Al3Nb3N8 [Pm] | PET-OMat-S+D3(BJ) (machine-learned potential) | lowest zone-centre optic mode frequency (negative when imaginary): 85.74 cm^-1